Relaxed structures from a DFT study of these cases:
- a layer of atomic O on the stepped Ir(211) surface; 15.1 O atoms/nm²
- subsurface interstitial O under the stepped Ir(211) surface
- inward diffusion of O at the stepped Ir(211) surface
- outward diffusion of O at the stepped Ir(211) surface
- the transition state for diffusion of O into the stepped Ir(211) surface

They can include metastable forms, forms that only their symmetry keeps from distorting, and reference structures, such as a clean host or a free molecule. Many lattices were held, and may come from another functional. Learned potentials proposed many of the starting structures, and made any amorphous part.

A slab (56 Ir and 11 O atoms), relaxed in rev-vdW-DF2 with the first 16 atoms held:
67
Lattice="8.6346 0 0 -1.7269 8.4602 0 0 0 23.7" pbc="T T F"
Ir 4.317 1.762 5.5
Ir 6.044 3.878 5.5
Ir -0.864 5.993 5.5
Ir 0.864 8.108 5.5
Ir 6.908 1.41 6.288
Ir 0 3.525 6.288
Ir 1.727 5.64 6.288
Ir 3.454 7.755 6.288
Ir 0.864 1.058 7.076
Ir 2.59 3.173 7.076
Ir 4.317 5.288 7.076
Ir 6.044 7.403 7.076
Ir 3.454 0.705 7.865
Ir 5.181 2.82 7.865
Ir 6.908 4.935 7.865
Ir 0 7.05 7.865
Ir 6.06 0.335 8.634
Ir 7.791 2.456 8.634
Ir 0.887 4.567 8.628
Ir 2.61 6.678 8.628
Ir 1.739 2.108 9.416
Ir 3.463 4.223 9.415
Ir 5.191 6.335 9.416
Ir -1.712 8.448 9.44
Ir 4.312 1.756 10.191
Ir 6.05 3.884 10.191
Ir -0.856 5.991 10.204
Ir 0.867 8.101 10.203
Ir 6.895 1.42 10.953
Ir 0.013 3.532 10.974
Ir 1.733 5.635 10.987
Ir 3.449 7.741 10.973
Ir 0.857 1.055 11.784
Ir 2.603 3.153 11.796
Ir 4.338 5.279 11.796
Ir 6.045 7.409 11.783
Ir 3.455 0.692 12.571
Ir 5.19 2.813 12.583
Ir 6.921 4.936 12.571
Ir 0.018 7.035 12.6
Ir 6.044 0.354 13.308
Ir 7.769 2.466 13.308
Ir 0.883 4.556 13.35
Ir 2.62 6.684 13.35
Ir 8.557 0.063 14.145
Ir 3.519 4.177 14.12
Ir 1.731 2.199 14.152
Ir 5.099 6.324 14.152
Ir 4.295 1.713 14.925
Ir 6.088 3.909 14.925
Ir -0.689 5.858 15.035
Ir 1.03 7.963 15.035
O 1.267 0.759 15.492
O 6.417 7.067 15.492
Ir 6.937 1.387 15.742
Ir 0.11 3.464 15.776
Ir 3.536 7.66 15.777
O 3.381 4.292 16.049
Ir 1.902 5.498 16.125
O 5.39 2.65 16.357
O 3.707 0.577 16.46
O 7.084 4.713 16.46
O 0.342 6.771 16.507
O -0.339 2.011 16.96
O 4.87 8.39 16.96
O 1.089 4.202 17.297
O 3.008 6.556 17.298

A slab (56 Ir and 11 O atoms), relaxed in rev-vdW-DF2 with the first 16 atoms held:
67
Lattice="8.6346 0 0 -1.7269 8.4602 0 0 0 23.7" pbc="T T F"
Ir 4.317 1.762 5.5
Ir 6.044 3.878 5.5
Ir -0.864 5.993 5.5
Ir 0.864 8.108 5.5
Ir 6.908 1.41 6.288
Ir 0 3.525 6.288
Ir 1.727 5.64 6.288
Ir 3.454 7.755 6.288
Ir 0.864 1.058 7.076
Ir 2.59 3.173 7.076
Ir 4.317 5.288 7.076
Ir 6.044 7.403 7.076
Ir 3.454 0.705 7.865
Ir 5.181 2.82 7.865
Ir 6.908 4.935 7.865
Ir 0 7.05 7.865
Ir 6.064 0.338 8.626
Ir 7.792 2.451 8.629
Ir 0.881 4.566 8.626
Ir 2.61 6.682 8.627
Ir 1.737 2.109 9.417
Ir 3.463 4.22 9.433
Ir 5.192 6.338 9.434
Ir -1.719 8.452 9.417
Ir 4.32 1.762 10.197
Ir 6.043 3.879 10.206
Ir -0.863 5.99 10.197
Ir 0.861 8.11 10.196
Ir 6.911 1.407 10.969
Ir 0.003 3.523 10.97
Ir 1.72 5.64 10.962
Ir 3.452 7.762 10.962
Ir 0.886 1.039 11.791
Ir 2.608 3.171 11.785
Ir 4.317 5.287 11.805
Ir 6.049 7.386 11.785
Ir 3.466 0.697 12.58
Ir 5.2 2.806 12.585
Ir 6.925 4.92 12.585
Ir 0.011 7.04 12.58
Ir 6.047 0.341 13.32
Ir 7.795 2.449 13.311
Ir 0.875 4.583 13.32
Ir 2.581 6.706 13.299
Ir 0.015 0.084 14.147
Ir 1.647 2.084 14.147
Ir 3.393 4.295 14.18
Ir 5.105 6.393 14.179
Ir 4.463 1.668 15.013
Ir 6.191 3.758 15.016
Ir -0.741 5.868 15.013
Ir 0.83 8.136 14.95
O 2.928 2.847 15.51
O 6.431 7.136 15.509
O 4.705 4.971 15.575
Ir 7.069 1.323 15.776
Ir 0.117 3.385 15.776
Ir 1.782 5.636 15.766
Ir 3.471 7.702 15.766
O 3.656 0.489 16.452
O 5.503 2.554 16.505
O 7.233 4.673 16.506
O 0.251 6.897 16.452
O -0.193 1.921 17.008
O 1.414 4.153 16.975
O 3.116 6.268 17.007
O 4.85 8.359 16.976

A slab (56 Ir and 11 O atoms), relaxed in rev-vdW-DF2 with the first 16 atoms held:
67
Lattice="8.6346 0 0 -1.7269 8.4602 0 0 0 23.7" pbc="T T F"
Ir 4.317 1.762 5.5
Ir 6.044 3.878 5.5
Ir -0.864 5.993 5.5
Ir 0.864 8.108 5.5
Ir 6.908 1.41 6.288
Ir 0 3.525 6.288
Ir 1.727 5.64 6.288
Ir 3.454 7.755 6.288
Ir 0.864 1.058 7.076
Ir 2.59 3.173 7.076
Ir 4.317 5.288 7.076
Ir 6.044 7.403 7.076
Ir 3.454 0.705 7.865
Ir 5.181 2.82 7.865
Ir 6.908 4.935 7.865
Ir 0 7.05 7.865
Ir 6.065 0.333 8.631
Ir 7.788 2.448 8.641
Ir 0.881 4.572 8.634
Ir 2.606 6.682 8.622
Ir 1.744 2.116 9.415
Ir 3.468 4.221 9.401
Ir 5.186 6.333 9.431
Ir -1.707 8.45 9.425
Ir 4.314 1.749 10.193
Ir 6.05 3.875 10.182
Ir -0.867 5.994 10.227
Ir 0.873 8.109 10.216
Ir 6.903 1.397 10.973
Ir 0.002 3.538 10.957
Ir 1.728 5.636 10.974
Ir 3.453 7.734 10.969
Ir 0.861 1.053 11.751
Ir 2.602 3.159 11.77
Ir 4.331 5.274 11.78
Ir 6.036 7.401 11.811
Ir 3.475 0.687 12.583
Ir 5.195 2.81 12.551
Ir 6.928 4.942 12.561
Ir 0.002 7.073 12.691
Ir 7.74 2.48 13.339
Ir 0.887 4.569 13.33
Ir 2.617 6.672 13.322
Ir 6.038 0.347 13.377
Ir 8.586 0.123 14.093
Ir 1.722 2.195 14.101
Ir 3.427 4.201 14.113
Ir 5.083 6.273 14.15
Ir 4.326 1.763 14.904
Ir 6.112 3.829 14.931
Ir -0.774 5.799 14.987
Ir 1.199 8.005 15.081
O 1.352 0.738 15.436
O 6.426 7.144 15.419
Ir 6.863 1.365 15.696
Ir 0.247 3.563 15.76
O 4.335 3.538 15.894
Ir 2.108 5.582 15.974
O 4.283 6.157 16.003
O 0.407 6.637 16.364
O 7.117 4.661 16.493
O 3.711 0.731 16.569
Ir 3.467 7.835 16.56
O -0.341 2.072 16.805
O 1.642 3.976 17.013
O 6.369 0.559 17.405
O 2.589 6.472 17.645

A slab (56 Ir and 11 O atoms), relaxed in rev-vdW-DF2 with the first 16 atoms held:
67
Lattice="8.6346 0 0 -1.7269 8.4602 0 0 0 23.7" pbc="T T F"
Ir 4.317 1.762 5.5
Ir 6.044 3.878 5.5
Ir -0.864 5.993 5.5
Ir 0.864 8.108 5.5
Ir 6.908 1.41 6.288
Ir 0 3.525 6.288
Ir 1.727 5.64 6.288
Ir 3.454 7.755 6.288
Ir 0.864 1.058 7.076
Ir 2.59 3.173 7.076
Ir 4.317 5.288 7.076
Ir 6.044 7.403 7.076
Ir 3.454 0.705 7.865
Ir 5.181 2.82 7.865
Ir 6.908 4.935 7.865
Ir 0 7.05 7.865
Ir 6.061 0.339 8.643
Ir 7.795 2.454 8.637
Ir 0.886 4.564 8.625
Ir 2.609 6.677 8.637
Ir 1.739 2.107 9.415
Ir 3.464 4.22 9.415
Ir 5.199 6.336 9.424
Ir -1.714 8.445 9.424
Ir 4.323 1.758 10.182
Ir 6.051 3.883 10.196
Ir -0.854 5.985 10.195
Ir 0.86 8.1 10.196
Ir 6.912 1.424 10.971
Ir 0.013 3.531 10.992
Ir 1.724 5.626 10.991
Ir 3.442 7.749 10.971
Ir 0.861 1.053 11.796
Ir 2.6 3.165 11.788
Ir 4.321 5.29 11.796
Ir 6.042 7.405 11.767
Ir 3.458 0.691 12.562
Ir 5.195 2.818 12.563
Ir 6.92 4.935 12.585
Ir 0.002 7.038 12.584
Ir 6.059 0.34 13.324
Ir 7.791 2.454 13.357
Ir 0.89 4.56 13.37
Ir 2.607 6.68 13.356
Ir 1.787 2.062 14.111
Ir 3.517 4.18 14.112
Ir 0.001 0.1 14.157
Ir 5.082 6.323 14.157
Ir 4.357 1.729 14.906
Ir 6.056 3.869 14.927
Ir 0.874 8.096 14.926
Ir -0.69 5.851 15.03
O 6.426 7.09 15.441
Ir 6.993 1.424 15.747
Ir 3.456 7.667 15.746
O 1.617 2.367 16.01
O 3.183 4.283 16.01
Ir 0.055 3.462 16.093
Ir 1.798 5.595 16.093
O 3.611 0.6 16.386
O 5.314 2.686 16.386
O 7.075 4.709 16.446
O 0.255 6.93 16.446
O 4.854 8.373 16.88
O 7.951 2.127 17.284
O 2.959 6.586 17.281
O 0.933 4.523 17.48

A slab (56 Ir and 11 O atoms), relaxed in rev-vdW-DF2 with the first 16 atoms held:
67
Lattice="8.6346 0 0 -1.7269 8.4602 0 0 0 23.7" pbc="T T F"
Ir 4.317 1.762 5.5
Ir 6.044 3.878 5.5
Ir -0.864 5.993 5.5
Ir 0.864 8.108 5.5
Ir 6.908 1.41 6.288
Ir 0 3.525 6.288
Ir 1.727 5.64 6.288
Ir 3.454 7.755 6.288
Ir 0.864 1.058 7.076
Ir 2.59 3.173 7.076
Ir 4.317 5.288 7.076
Ir 6.044 7.403 7.076
Ir 3.454 0.705 7.865
Ir 5.181 2.82 7.865
Ir 6.908 4.935 7.865
Ir 0 7.05 7.865
Ir 6.068 0.337 8.642
Ir 7.794 2.455 8.633
Ir 0.881 4.566 8.633
Ir 2.608 6.681 8.644
Ir 1.739 2.107 9.411
Ir 3.461 4.218 9.406
Ir 5.197 6.329 9.407
Ir -1.716 8.446 9.431
Ir 4.331 1.758 10.166
Ir 6.048 3.876 10.215
Ir -0.855 5.996 10.22
Ir 0.864 8.103 10.18
Ir 6.92 1.421 10.985
Ir 0.008 3.526 10.999
Ir 1.716 5.631 10.986
Ir 3.461 7.753 10.976
Ir 0.864 1.061 11.793
Ir 2.602 3.162 11.768
Ir 4.303 5.288 11.769
Ir 6.036 7.419 11.792
Ir 3.47 0.693 12.54
Ir 5.205 2.824 12.553
Ir 6.912 4.934 12.597
Ir -0.02 7.045 12.587
Ir 6.062 0.342 13.355
Ir 7.794 2.469 13.391
Ir 0.893 4.558 13.377
Ir 2.591 6.69 13.353
Ir 1.831 2.075 14.094
Ir 3.507 4.167 14.099
Ir 5.016 6.271 14.096
Ir 0.093 0.095 14.184
Ir 4.341 1.676 14.874
Ir 6.061 3.896 14.936
Ir 0.981 8.135 14.88
Ir -0.679 5.859 15.032
O 6.353 6.98 15.311
Ir 3.512 7.754 15.782
Ir 6.963 1.47 16.009
O 1.492 2.42 15.983
O 3.162 4.3 15.997
Ir 1.817 5.662 16.034
O 0.03 0.578 16.075
Ir -0.021 3.576 16.154
O 5.26 2.63 16.354
O 0.307 7.049 16.403
O 7.009 4.815 16.486
O 6.158 0.171 17.217
O 2.915 6.674 17.263
O 7.774 2.463 17.488
O 0.964 4.645 17.464

A slab (56 Ir and 11 O atoms), relaxed in rev-vdW-DF2 with the first 16 atoms held:
67
Lattice="8.6346 0 0 -1.7269 8.4602 0 0 0 23.7" pbc="T T F"
Ir 4.317 1.762 5.5
Ir 6.044 3.878 5.5
Ir -0.864 5.993 5.5
Ir 0.864 8.108 5.5
Ir 6.908 1.41 6.288
Ir 0 3.525 6.288
Ir 1.727 5.64 6.288
Ir 3.454 7.755 6.288
Ir 0.864 1.058 7.076
Ir 2.59 3.173 7.076
Ir 4.317 5.288 7.076
Ir 6.044 7.403 7.076
Ir 3.454 0.705 7.865
Ir 5.181 2.82 7.865
Ir 6.908 4.935 7.865
Ir 0 7.05 7.865
Ir 6.061 0.34 8.642
Ir 7.798 2.457 8.636
Ir 0.885 4.57 8.626
Ir 2.611 6.68 8.637
Ir 1.74 2.104 9.419
Ir 3.46 4.224 9.409
Ir 5.195 6.331 9.408
Ir -1.716 8.445 9.423
Ir 4.316 1.758 10.179
Ir 6.052 3.871 10.205
Ir -0.85 5.995 10.216
Ir 0.86 8.106 10.198
Ir 6.921 1.427 10.964
Ir 0.021 3.537 10.989
Ir 1.735 5.631 10.991
Ir 3.441 7.757 10.976
Ir 0.861 1.063 11.827
Ir 2.606 3.16 11.789
Ir 4.347 5.284 11.762
Ir 6.042 7.421 11.751
Ir 5.206 2.813 12.541
Ir 3.419 0.701 12.605
Ir 6.923 4.938 12.609
Ir 0.015 7.029 12.584
Ir 6.026 0.359 13.309
Ir 7.79 2.463 13.349
Ir 2.64 6.683 13.343
Ir 0.894 4.583 13.365
Ir 3.549 4.212 14.066
Ir 5.118 6.315 14.121
Ir 6.754 8.446 14.127
Ir 1.819 2.223 14.197
Ir 4.374 1.679 14.878
Ir 6.031 3.853 14.934
Ir 1.068 7.94 14.97
Ir -0.705 5.874 15.064
O 1.247 0.646 15.351
O 6.359 7.03 15.545
Ir 6.938 1.45 15.746
Ir 3.532 7.75 15.776
O 3.284 4.537 15.966
O 1.923 2.698 16.097
Ir 0.182 3.503 16.081
Ir 1.807 5.716 16.185
O 5.261 2.636 16.411
O 7.125 4.624 16.441
O 0.248 6.965 16.531
O 6.472 0.065 17.029
O 8.115 2.074 17.159
O 2.944 6.796 17.341
O 0.983 4.583 17.51

A slab (56 Ir and 11 O atoms), relaxed in rev-vdW-DF2 with the first 16 atoms held:
67
Lattice="8.6346 0 0 -1.7269 8.4602 0 0 0 23.7" pbc="T T F"
Ir 4.317 1.762 5.5
Ir 6.044 3.878 5.5
Ir -0.864 5.993 5.5
Ir 0.864 8.108 5.5
Ir 6.908 1.41 6.288
Ir 0 3.525 6.288
Ir 1.727 5.64 6.288
Ir 3.454 7.755 6.288
Ir 0.864 1.058 7.076
Ir 2.59 3.173 7.076
Ir 4.317 5.288 7.076
Ir 6.044 7.403 7.076
Ir 3.454 0.705 7.865
Ir 5.181 2.82 7.865
Ir 6.908 4.935 7.865
Ir 0 7.05 7.865
Ir 6.067 0.334 8.647
Ir 7.79 2.45 8.627
Ir 0.885 4.565 8.618
Ir 2.615 6.684 8.627
Ir 1.739 2.105 9.412
Ir 3.464 4.222 9.408
Ir 5.199 6.334 9.434
Ir -1.716 8.452 9.435
Ir 4.319 1.765 10.176
Ir 6.047 3.88 10.219
Ir -0.852 5.996 10.218
Ir 0.857 8.097 10.187
Ir 6.912 1.426 10.97
Ir 0.01 3.528 10.971
Ir 1.728 5.629 10.964
Ir 3.439 7.757 10.971
Ir 0.859 1.051 11.805
Ir 2.615 3.158 11.777
Ir 4.314 5.297 11.797
Ir 6.039 7.414 11.772
Ir 3.465 0.689 12.557
Ir 5.202 2.826 12.56
Ir 6.922 4.937 12.608
Ir 0.01 7.025 12.581
Ir 0.955 4.51 13.269
Ir 6.033 0.365 13.363
Ir 7.795 2.457 13.362
Ir 2.607 6.689 13.367
Ir 1.771 2.054 14.129
Ir 3.507 4.226 14.133
Ir 5.09 6.356 14.141
Ir 8.609 0.099 14.19
Ir 4.289 1.715 14.88
Ir 6.034 3.881 14.948
Ir 0.902 8.132 14.884
Ir -0.891 6.013 15.122
O 0.672 4.754 15.263
O 6.275 7.204 15.561
Ir 6.959 1.526 15.729
Ir 3.362 7.728 15.713
O 1.581 2.333 16.095
O 3.214 4.481 16.072
O 5.212 2.642 16.382
O 7.101 4.648 16.493
O 0.29 7.04 16.46
Ir 0.05 3.276 16.596
Ir 1.933 5.759 16.563
O 6.427 0.034 16.827
O 7.753 1.991 17.519
O 2.896 7.034 17.506
O 0.954 4.563 17.748

A slab (56 Ir and 11 O atoms), relaxed in rev-vdW-DF2 with the first 16 atoms held:
67
Lattice="8.6346 0 0 -1.7269 8.4602 0 0 0 23.7" pbc="T T F"
Ir 4.317 1.762 5.5
Ir 6.044 3.878 5.5
Ir -0.864 5.993 5.5
Ir 0.864 8.108 5.5
Ir 6.908 1.41 6.288
Ir 0 3.525 6.288
Ir 1.727 5.64 6.288
Ir 3.454 7.755 6.288
Ir 0.864 1.058 7.076
Ir 2.59 3.173 7.076
Ir 4.317 5.288 7.076
Ir 6.044 7.403 7.076
Ir 3.454 0.705 7.865
Ir 5.181 2.82 7.865
Ir 6.908 4.935 7.865
Ir 0 7.05 7.865
Ir 6.059 0.33 8.634
Ir 7.79 2.449 8.627
Ir 0.886 4.568 8.626
Ir 2.614 6.676 8.65
Ir 1.744 2.106 9.409
Ir 3.468 4.222 9.433
Ir 5.198 6.333 9.415
Ir -1.717 8.44 9.419
Ir 4.324 1.763 10.181
Ir 6.041 3.872 10.217
Ir -0.86 5.988 10.215
Ir 0.868 8.105 10.178
Ir 6.907 1.412 10.967
Ir 0.004 3.523 10.968
Ir 1.715 5.631 10.98
Ir 3.456 7.755 10.986
Ir 0.887 1.036 11.764
Ir 2.582 3.173 11.801
Ir 4.302 5.285 11.791
Ir 6.031 7.414 11.787
Ir 3.465 0.703 12.563
Ir 5.209 2.823 12.582
Ir 6.911 4.93 12.593
Ir 0.001 7.026 12.565
Ir 7.864 2.402 13.242
Ir 6.059 0.344 13.378
Ir 0.87 4.579 13.383
Ir 2.589 6.688 13.376
Ir 1.766 2.085 14.136
Ir 3.469 4.183 14.113
Ir 5.138 6.382 14.123
Ir -1.711 8.432 14.116
Ir 4.332 1.65 14.92
Ir -0.926 6.001 14.948
Ir 0.915 8.136 14.868
Ir 5.908 4.061 14.98
O 7.467 2.744 15.197
Ir 3.469 7.659 15.799
O 8.263 0.272 16.006
O 1.329 2.362 16.035
O 3.041 4.378 15.97
Ir 1.596 5.662 15.987
Ir 6.702 1.293 16.377
O 5.147 2.694 16.404
O 0.107 7.077 16.358
O 7.021 4.89 16.507
Ir 0.059 3.635 16.579
O 2.717 6.645 17.22
O 5.853 0.019 17.444
O 7.658 2.378 17.673
O 0.999 4.787 17.678

A slab (56 Ir and 11 O atoms), relaxed in rev-vdW-DF2 with the first 16 atoms held:
67
Lattice="8.6346 0 0 -1.7269 8.4602 0 0 0 23.7" pbc="T T F"
Ir 4.317 1.762 5.5
Ir 6.044 3.878 5.5
Ir -0.864 5.993 5.5
Ir 0.864 8.108 5.5
Ir 6.908 1.41 6.288
Ir 0 3.525 6.288
Ir 1.727 5.64 6.288
Ir 3.454 7.755 6.288
Ir 0.864 1.058 7.076
Ir 2.59 3.173 7.076
Ir 4.317 5.288 7.076
Ir 6.044 7.403 7.076
Ir 3.454 0.705 7.865
Ir 5.181 2.82 7.865
Ir 6.908 4.935 7.865
Ir 0 7.05 7.865
Ir 6.059 0.344 8.647
Ir 7.789 2.455 8.637
Ir 0.873 4.552 8.595
Ir 2.622 6.692 8.602
Ir 1.736 2.111 9.428
Ir 3.488 4.201 9.402
Ir 5.195 6.338 9.436
Ir -1.724 8.457 9.427
Ir 4.317 1.755 10.185
Ir 6.047 3.883 10.232
Ir -0.853 6.005 10.222
Ir 0.844 8.103 10.201
Ir 1.781 5.575 10.792
Ir 6.903 1.431 10.984
Ir 0.002 3.544 10.99
Ir 3.428 7.747 10.977
Ir 0.84 1.107 11.825
Ir 2.588 3.162 11.819
Ir 4.315 5.304 11.826
Ir 6 7.426 11.765
Ir 3.463 0.674 12.585
Ir 5.183 2.827 12.582
Ir 6.918 4.944 12.629
Ir -0.211 7.196 12.613
O 1.274 5.885 12.69
Ir 6.063 0.369 13.349
Ir 7.717 2.448 13.339
Ir 2.807 6.736 13.578
Ir 0.822 4.296 13.762
Ir -0.018 0.167 14.226
Ir 1.879 2.006 14.209
Ir 3.54 4.171 14.168
Ir 5.2 6.333 14.213
Ir 4.362 1.66 14.941
Ir 0.951 8.078 14.93
Ir 6.049 3.894 14.999
Ir -0.72 5.904 15.156
O 6.441 7.185 15.561
Ir 6.995 1.483 15.793
Ir 3.484 7.74 15.858
O 1.654 2.371 16.111
O 3.228 4.396 16.068
Ir 0.098 3.513 16.241
Ir 1.811 5.674 16.188
O 5.229 2.656 16.421
O 0.28 7.054 16.514
O 7.07 4.701 16.555
O 6.499 0.05 17.03
O 7.966 2.142 17.346
O 2.883 6.777 17.399
O 0.972 4.604 17.603

A slab (56 Ir and 11 O atoms), relaxed in rev-vdW-DF2 with the first 16 atoms held:
67
Lattice="8.6346 0 0 -1.7269 8.4602 0 0 0 23.7" pbc="T T F"
Ir 4.317 1.762 5.5
Ir 6.044 3.878 5.5
Ir -0.864 5.993 5.5
Ir 0.864 8.108 5.5
Ir 6.908 1.41 6.288
Ir 0 3.525 6.288
Ir 1.727 5.64 6.288
Ir 3.454 7.755 6.288
Ir 0.864 1.058 7.076
Ir 2.59 3.173 7.076
Ir 4.317 5.288 7.076
Ir 6.044 7.403 7.076
Ir 3.454 0.705 7.865
Ir 5.181 2.82 7.865
Ir 6.908 4.935 7.865
Ir 0 7.05 7.865
Ir 6.056 0.342 8.647
Ir 7.783 2.441 8.601
Ir 0.895 4.579 8.593
Ir 2.61 6.685 8.638
Ir 1.764 2.087 9.407
Ir 3.454 4.225 9.428
Ir 5.19 6.342 9.426
Ir -1.719 8.453 9.435
Ir 4.326 1.767 10.185
Ir 6.034 3.895 10.238
Ir -0.867 5.99 10.231
Ir 0.852 8.096 10.199
Ir 0.074 3.487 10.792
Ir 6.918 1.439 10.975
Ir 1.713 5.633 10.984
Ir 3.432 7.766 10.985
Ir 0.852 1.054 11.837
Ir 2.598 3.177 11.821
Ir 4.26 5.305 11.81
Ir 6.021 7.451 11.763
Ir 3.451 0.708 12.588
Ir 5.221 2.82 12.581
Ir 6.711 5.113 12.64
Ir 0.002 7.027 12.592
O -0.346 3.912 12.689
Ir 2.605 6.761 13.336
Ir 6.031 0.328 13.35
Ir 7.777 2.248 13.589
Ir 1.13 4.689 13.742
Ir 1.813 2.039 14.191
Ir 3.586 4.121 14.193
Ir 5.031 6.335 14.207
Ir -1.713 8.447 14.256
Ir 4.342 1.646 14.936
Ir 0.898 8.098 14.913
Ir 6.082 3.848 14.995
Ir -0.745 5.882 15.155
O 6.328 7.057 15.579
Ir 3.393 7.67 15.792
Ir 6.972 1.418 15.866
O 1.649 2.316 16.109
O 3.196 4.351 16.083
Ir 0.094 3.44 16.222
Ir 1.747 5.618 16.197
O 5.252 2.568 16.442
O 7.085 4.666 16.547
O 0.272 7.047 16.508
O 4.709 8.416 16.998
O 7.948 2.112 17.398
O 2.881 6.701 17.36
O 0.937 4.535 17.612

A slab (56 Ir and 11 O atoms), relaxed in rev-vdW-DF2 with the first 16 atoms held:
67
Lattice="8.6346 0 0 -1.7269 8.4602 0 0 0 23.7" pbc="T T F"
Ir 4.317 1.762 5.5
Ir 6.044 3.878 5.5
Ir -0.864 5.993 5.5
Ir 0.864 8.108 5.5
Ir 6.908 1.41 6.288
Ir 0 3.525 6.288
Ir 1.727 5.64 6.288
Ir 3.454 7.755 6.288
Ir 0.864 1.058 7.076
Ir 2.59 3.173 7.076
Ir 4.317 5.288 7.076
Ir 6.044 7.403 7.076
Ir 3.454 0.705 7.865
Ir 5.181 2.82 7.865
Ir 6.908 4.935 7.865
Ir 0 7.05 7.865
Ir 6.049 0.314 8.609
Ir 7.78 2.467 8.647
Ir 0.902 4.582 8.604
Ir 2.627 6.666 8.633
Ir 0.011 0.004 9.44
Ir 1.724 2.104 9.428
Ir 3.467 4.213 9.423
Ir 5.212 6.333 9.435
Ir 4.294 1.764 10.176
Ir 6.053 3.871 10.24
Ir -0.863 6.027 10.226
Ir 0.891 8.081 10.168
Ir 6.738 1.324 10.893
Ir 0.079 3.723 10.911
Ir 1.775 5.652 10.996
Ir 3.447 7.716 10.99
Ir 1.077 0.875 11.83
Ir 2.61 3.151 11.803
Ir 4.333 5.282 11.814
Ir 6.052 7.419 11.79
O -0.428 2.13 11.952
Ir 3.533 0.668 12.603
Ir 5.222 2.812 12.606
Ir 0.029 6.98 12.643
Ir 6.926 4.926 12.663
Ir 6.091 0.344 13.386
Ir 0.913 4.56 13.406
Ir 2.634 6.676 13.399
Ir 7.74 2.606 13.836
Ir 3.503 4.174 14.133
Ir 0.031 0.131 14.242
Ir 1.826 2.044 14.166
Ir 5.092 6.315 14.184
Ir 4.346 1.646 14.938
Ir 0.944 8.088 14.92
Ir 5.943 3.924 15.096
Ir -0.714 5.844 15.111
O 6.412 7.113 15.482
Ir 3.493 7.72 15.822
Ir 6.964 1.371 15.946
O 3.135 4.353 16.021
O 1.562 2.381 16.06
Ir 1.742 5.664 16.103
Ir -0.005 3.454 16.292
O 5.159 2.605 16.476
O 0.251 7.043 16.48
O 7.026 4.739 16.584
O 4.695 8.409 17.146
O 2.864 6.692 17.314
O 7.894 2.129 17.486
O 0.937 4.61 17.544

A slab (56 Ir and 11 O atoms), relaxed in rev-vdW-DF2 with the first 16 atoms held:
67
Lattice="8.6346 0 0 -1.7269 8.4602 0 0 0 23.7" pbc="T T F"
Ir 4.317 1.762 5.5
Ir 6.044 3.878 5.5
Ir -0.864 5.993 5.5
Ir 0.864 8.108 5.5
Ir 6.908 1.41 6.288
Ir 0 3.525 6.288
Ir 1.727 5.64 6.288
Ir 3.454 7.755 6.288
Ir 0.864 1.058 7.076
Ir 2.59 3.173 7.076
Ir 4.317 5.288 7.076
Ir 6.044 7.403 7.076
Ir 3.454 0.705 7.865
Ir 5.181 2.82 7.865
Ir 6.908 4.935 7.865
Ir 0 7.05 7.865
Ir 6.069 0.341 8.633
Ir 7.796 2.45 8.638
Ir 0.879 4.562 8.624
Ir 2.613 6.682 8.628
Ir 1.742 2.107 9.419
Ir 3.465 4.215 9.406
Ir 5.202 6.335 9.423
Ir -1.718 8.451 9.43
Ir 4.319 1.75 10.18
Ir 6.044 3.867 10.218
Ir -0.856 5.997 10.217
Ir 0.852 8.1 10.191
Ir 6.91 1.411 10.989
Ir 0.003 3.528 10.973
Ir 1.719 5.623 10.953
Ir 3.446 7.766 10.96
Ir 0.865 1.065 11.795
Ir 2.598 3.164 11.792
Ir 4.344 5.262 11.764
Ir 6.03 7.423 11.78
Ir 3.445 0.68 12.584
Ir 5.204 2.8 12.574
Ir 6.907 4.94 12.627
Ir -0.014 7.035 12.589
Ir 2.647 6.601 13.182
Ir 0.872 4.577 13.322
Ir 6.021 0.341 13.406
Ir 7.782 2.48 13.38
Ir 1.794 2.128 14.149
Ir 3.501 4.204 14.108
Ir 5.089 6.324 14.129
Ir 0.021 0.151 14.15
Ir 4.309 1.649 14.947
Ir 0.734 8.23 14.922
Ir 6.032 3.863 14.962
Ir -0.609 5.833 15.092
O 2.263 6.936 15.12
O 6.494 7.068 15.356
Ir 7.117 1.449 15.822
O 3.196 4.57 16.003
Ir 3.799 7.857 15.989
O 1.701 2.402 16.077
Ir 0.127 3.495 16.162
O 5.214 2.644 16.386
O 7.096 4.69 16.472
O 0.239 7.033 16.535
Ir 1.727 5.605 16.573
O 6.843 0.057 17.151
O 7.94 2.256 17.37
O 3.022 6.83 17.423
O 0.908 4.431 17.759
